First-principles data

| crystal | space group | case | functional | surface energy [J/m²] |
|---|---|---|---|---|
| cubic KBaGdWO₆(100) surface | F4̄3m, no. 216 | - | r²SCAN | 1.1 |
| HfZr3O8 | I-42m | (112) surface | r²SCAN | 1.3 |
| orthorhombic SrMnS₂(201) surface | Pnma, no. 62 | - | r2SCAN+rVV10 | 0.7 |
| trigonal Sr₂GeO₄ (strontium orthogermanate) | P3̄m1, no. 164 | (112̄1) face | r²SCAN | 0.9 |
| monoclinic Ni₃PtSi₄(001) surface | P2₁/m, no. 11 | spin-restricted | r²SCAN | 1.7 |
| hexagonal Ca₂Pd₆As₃(314̄0) surface | P6̄2m, no. 189 | - | r²SCAN | 1.0 |
| orthorhombic Ba₃NbAs₃O(001) surface | Pnma, no. 62 | - | r2SCAN+rVV10 | 0.4 |
| orthorhombic HfNb₅(131) surface | Cmmm, no. 65 | - | r²SCAN | 2.1 |
| Mo3N2 | R-3m | (10-17) surface | r²SCAN | 2.7 |
| tetragonal CrAl₃(110) surface | I4/mmm, no. 139 | - | r²SCAN | 1.6 |
| K2BeO2 | P21/c | (011) surface | r²SCAN | 0.3 |
| tetragonal Ca₂AlO₄(100) surface | I4/mmm, no. 139 | - | r²SCAN | 1.1 |
| orthorhombic YNi₃Si₂(110) surface | Imma, no. 74 | spin-restricted | r²SCAN | 1.8 |
| rhombohedral TlSbF₆ (thallium(I) hexafluoroantimonate) | R3̄, no. 148 | (0001) face | r2SCAN+rVV10 | 0.3 |
| Sr2F5 | Ibam | (121) surface | r²SCAN | 0.5 |
| CaZn2Sb2 | P-3m1 | (10-11) surface | r²SCAN | 0.3 |